Simulation summary

Task: estimate the PET-OMAD-S+D3(BJ) (machine-learned potential) result for ordered InSe0.5S0.5 [P3m1, #156].
Answer: formation energy from the elements -0.5 eV per atom

Q: What does DFT-PBEsol give for Ta2NbSi6 [C222] (remark: doubtful: it includes the strain energy of another functional's geometry)?
A: The formation energy from the elements is -0.6 eV per atom.

Q: What does PET-MAD-S 1.6+D3(BJ) (machine-learned potential) give for ruthenium gallium phosphide (Ru2GaP) [P2_1, #4]?
A: The volume per atom is 14 Å^3/atom.

Q: What does PW91 give for the (100) facet of zirconium platinum germanide (ZrPtGe2) [Pmn2_1, #31] (4.1 Å thick) (remark: doubtful: it includes the strain energy of another functional's geometry)?
A: The specific surface energy is 1.1 J m-2.

Q: What does r²SCAN+D3(BJ) give for a substitutional phosphorus impurity at the sulfur site (PS) (site 1 of 4) in ZnTiAs2S8 [C2, #5] (12.5% P-doped)?
A: The lattice parameter a is 10.68 Å, the b is 8.334 Å, the lattice parameter c is 6.104 Å, the ⟨d⟩ from the doped site to its 2 NNs is 2.205 Å and the atomic volume change ΔΩ/Ω_0 is 1.200 %.

Q: What does AM05 give for the (11-20) surface of Sr2NF [R-3m] (7.6 Å film) (remark: doubtful: it includes the strain energy of another functional's geometry)?
A: The specific surface energy is 1.0 J m-2.

Q: What does DFT-PBE give for the (100) surface of IrNiSi2 [Pmn21] (7.0 Å film)?
A: The average DOS within approximately ±0.2 eV of the Fermi level is 0.510 states/eV per atom.

Task: estimate the DFT-PBE result for the (11-20) facet of Nb-W-Mo compound Nb3W2Mo [P3m1, #156] (4.6 Å thick).
Answer: WF 4.4 eV

Q: What does DFT (LDA) give for MoGeSi [I4mm, #107]?
A: The average DOS within approximately ±0.2 eV of the Fermi level is 0.133 states/eV per atom.

Q: What does hybrid DFT (HSE06) give for the (001) Ge surface (hydrogen-terminated film, 17.3 Å thick)?
A: The conduction band minimum below the vacuum level is 3.7 eV.

Task: estimate the DFT-PBEsol result for A15 Zr3Hg.
Answer: lattice parameter a 5.518 Å
In experiments on it, a = 5.558 Å (cubic, X-ray diffraction).

Q: What does hybrid DFT (HSE06) give for the (11-20) hexagonal delafossite ScCuO2 surface (6.5 Å thick)?
A: The calculated bandgap energy is 3.5 eV.
As measured, bulk ScCuO2 (phase not stated) has an optical gap of 3.3 eV.

Q: What does r²SCAN+D3(BJ) give for a substitutional oxygen impurity at the nitrogen site (ON) in a sheet of BN (substituted fraction x = 1/16)?
A: The WF is 1.1 eV.

Task: estimate the RPBE result for a neutral Zn vacancy in PbSnZnSe3 [P3m1] (24-atom cell).
Answer: average DOS within approximately ±0.4 eV of the Fermi level 0.181 states/eV per atom

Q: What does B3LYP give for chalcopyrite CuGaTe2 [I-42d, #122]?
A: The calculated largest energy gap near the Fermi level is 1.478 eV and the calculated occupied-unoccupied gap is 1.478 eV.
In experiments on it, the band gap is 1.18 eV (chalcopyrite).

Task: estimate the HSE06@PBE result for a (10-10) film of ZnTe (about 11 Å thick, with Se for the outermost Te).
Answer: calculated direct gap E_g,dir 2.421 eV

Q: What does DFT-PBEsol give for In3Ga3Sb5As [Cm]?
A: The mass density is 5.621 g/cm^3, the average nearest-neighbor distance is 2.615 Å, the lattice parameter a is 7.640 Å, the b is 13.25 Å, the lattice parameter c is 7.656 Å and the cell angle beta (conventional cell) is 109.4 deg.

Task: estimate the DFT-PBEsol result for ordered Mg0.5Zn0.5Te0.25Se0.75 [R3m, #160] (remark: doubtful: the cell and its end members may not have kept one structure).
Answer: mixing energy relative to MgZnSe2 and MgZnTe2 in the R3m structure 42.27 meV/atom

Task: estimate the DFT-PBEsol result for lutetium yttrium oxide (LuYO3) [P2/m, #10].
Answer: volume per atom 13 Å^3/atom

Task: estimate the DFT-PBEsol result for a substitutional mercury impurity at the gallium site (HgGa) in ordered CuIn0.5Ga0.5O2 [P-3m1, #164] (substituted fraction x = 1/4).
Answer: lattice parameter a 3.212 Å, lattice parameter c 11.50 Å, ⟨d⟩ from the doped site to its 6 NNs 2.300 Å and atomic volume change ΔΩ/Ω_0 4.449 %

Task: estimate the DFT (LDA) result for Ba2CaPbO [P4/mmm].
Answer: formation energy from the elements -1.6 eV per atom

Q: What does PBEsol+D3(BJ) give for a sheet of Bi2Te2S [R-3m] (2 layers)?
A: The electron band mass is 0.08 m_e.

Q: What does DFT-PBE give for a neutral nickel monovacancy (VNi) in Ni-Au compound NiAu [R-3m, #166] (32 atoms per supercell)?
A: The maximum local spin moment is 0.567 μB.

Q: What does DFT-PBE give for the (001) rutile HfO2 surface [P4_2/mnm, #136] (8.1 Å thick)?
A: The specific surface energy is 2.0 J m-2.

Task: estimate the DFT-PBEsol result for a neutral As vacancy (next to 4 Hf and 2 Mo) in HfMoAs2 [Imm2] (36-atom cell).
Answer: mean outward displacement of first-shell atoms from the defect site -0.033 Å and maximum change in position of a host atom 0.074 Å

Task: estimate the DFT (LDA) result for copper hydride (CuH2) [P4_2/mnm, #136].
Answer: calculated bandgap energy 0.0 eV

Q: What does DFT (r2SCAN) give for a substitutional zinc impurity at the germanium site (ZnGe) in ordered Sn0.5Ge0.5 [Fmmm, #69] (6.25% Zn doping, +3% biaxial strain in the (001) plane) (remark: doubtful)?
A: The average DOS within approximately ±0.4 eV of the Fermi level is 0.433 states/eV per atom.

Task: estimate the DFT (LDA) result for the (100) facet of hafnium tin oxide (HfSnO4) [Cmmm, #65] (10.1 Å thick).
Answer: specific surface energy 1.3 J m-2

Q: What does DFT-PBE give for the (010) orthorhombic Cu2GeSe3 surface (5.9 Å thick)?
A: The WF is 4.9 eV.

Q: What does HSE06@PBE give for a sheet of In2GaSe2S?
A: The conduction band minimum below the vacuum level is 3.9 eV.

Task: estimate the PET-OMat-S (machine-learned potential) result for the Nb-V-Sn compound Nb2VSn [Ama2, #40].
Answer: modulus of rigidity (Hill average) 35.21 GPa and isotropic Young's modulus in the Voigt–Reuss–Hill (VRH) scheme 97.49 GPa

Task: estimate the HSE06@PBE result for a two-dimensional (2D) nanosheet of CdI2-type SnSe2 (thickness of 5 layers).
Answer: VBM depth below vacuum 6.2 eV